Calculated properties

| Formula | Symmetry | Case | Method | Remark | Result |
|---|---|---|---|---|---|
| Sc2SbS | P-6m2, hexagonal | - | rSCAN | - | formation energy -1.5 eV per atom |
| MnZn5 | Cmmm, orthorhombic | - | r²SCAN | - | cell volume per atom 14 Å^3/atom |
| Rh4GaAl3 | P4/mmm, tetragonal | - | MACE-MPA-0 (machine-learned potential) | - | lowest optical phonon frequency at Γ (imaginary shown as negative) 110.5 cm-1 |
| Si2Sb2Te5Se | P1 | - | rVV10 | - | formation energy -0.1 eV per atom |
| VFe4AlSi2 | R-3m, rhombohedral | -2.25% biaxial (10-10) strain at constant perpendicular cell length | HISS | - | calculated direct band gap 2.266 eV; strain-induced change in total energy 25.16 meV atom⁻¹; average in-plane stress (tensile positive) -18.39 GPa |
| Fe2Co3Si | P-3m1, trigonal | - | rSCAN | - | total magnetic moment per atom 1.8 μB/atom |
| rubidium tetrachlorozincate | I4/mmm, tetragonal | lattice parameters set to Rb2CdCl4 values | B3LYP | - | calculated direct band gap 5.231 eV |
| Au4Se4Br3Cl | P1 | - | HSE06+D3(BJ) | doubtful | hole eff. mass (directional harmonic avg.) 1.210 m_e |
| GaBNAs | P-6m2 | - | OFR2 | - | calculated direct band gap 0.544 eV |
| Zr3Pd4As4 | I-42m, tetragonal | - | PET-OMAD-S (machine-learned potential) | without LO-TO splitting | maximum zone-center phonon frequency (no LO-TO splitting) 238 cm-1 |
| PbZn3Se2Te2 | Amm2, orthorhombic | - | evGW0@r2SCAN | - | calculated direct band gap 2.091 eV |
| Sc2TeSeH2 | P-6m2, hexagonal | - | DFT-LDA | - | calculated band-gap energy 0.5 eV |
| ScAuS2 | R-3m, rhombohedral | - | GGA-PBEsol | - | lowest optical phonon frequency at Γ (imaginary shown as negative) 72.31 cm-1 |
| POFCl2 | P21/c, monoclinic | at 4 GPa | GW (G₀W₀@HSE06) | - | calculated direct band gap 9.340 eV |
| SrCa2MgO4 | Cmmm, orthorhombic | - | WC | doubtful: it includes the strain energy of another functional's geometry | mixing enthalpy with respect to Cmmm Ca3MgO4 and Cmmm Sr3MgO4 -4.086 meV atom⁻¹ |
| TiTaAuC | R3m, rhombohedral | - | GGA-PBEsol | without LO-TO splitting | maximum zone-center phonon frequency (no LO-TO splitting) 682 cm-1 |
| HfZrS3Se | Cm, monoclinic | - | DFT-LDA | doubtful | effective mass of electrons 0.58 m_e |
| Hg2Zn3S2Te3 | R3m, rhombohedral | sheared by +1.5% between the [1-100] and [11-20] axes | r²SCAN | - | lowest optical phonon frequency at Γ (imaginary shown as negative) 17.20 cm-1 |
| Sc2PBi | P63/mmc | +1% biaxial strain in the (11-20) plane | r²SCAN | - | a-axis lattice constant 3.944 Å; c lattice constant 13.71 Å; crystallographic density D_x 5.997 g/cc; mean NN distance 2.758 Å; minimum first-shell distance around Bi 3.015 Å; longest Bi bond length in the first coordination shell 3.018 Å |
| CdZnSe2 | P-4m2, tetragonal | +2% biaxial (001) strain at constant perpendicular cell length | GGA-PBEsol | - | strain-induced change in total energy 6.562 meV atom⁻¹; average in-plane stress (tensile positive) 2.262 GPa |
| CsRbHfBr6 | I-4, tetragonal | - | r²SCAN | doubtful | speed of sound (longitudinal, polycrystalline) 2.150 km/s; shear sound speed (polycrystalline) 1.214 km/s; Debye temperature from elastic constants 122.2 K |
| YAgSn2S4 | P2/m, monoclinic | +2% strain applied along the [001] axis | LAK | - | calculated direct band gap 1.252 eV |
| SrPbF4 | R-3m, rhombohedral | - | PET-MAD-S 1.6 (machine-learned potential) | - | B_0 74 GPa |
| In2PAs | P3m1, trigonal | -2.4% equibiaxial strain in (0001) | r²SCAN | without LO-TO splitting | maximum zone-center phonon frequency (no LO-TO splitting) 336 cm-1 |
| Ga2PSb | C2/m | - | HSE | - | lowest optical phonon frequency at Γ (imaginary shown as negative) 58.32 cm-1 |
| NaMg3ZnPAs2 | Pmm2, orthorhombic | - | DFT-LDA | - | cell volume per atom 21 Å^3/atom |
| LaCaNi4In2 | P-6m2, hexagonal | - | DFT-LDA | - | formation energy -0.3 eV per atom |
| TiPd5Zn | P4/mmm | - | GGA-PBEsol | - | lowest optical phonon frequency at Γ (imaginary shown as negative) 100.3 cm-1 |
| SnZn4Te2Se3 | Cm, monoclinic | - | LAK | - | calculated band-gap energy 1.5 eV |
| Nb6Pt3CuNi2 | C2/m, monoclinic | - | HSE | - | formation energy -0.4 eV per atom |
| Hf3CN2 | P-3m1, trigonal | - | mBEEF | - | DOS near E_F (about ±0.2 eV) 0.262 states/eV per atom |
| SrBaPCl | P3m1, trigonal | - | DFT-LDA | - | effective mass of electrons 0.32 m_e |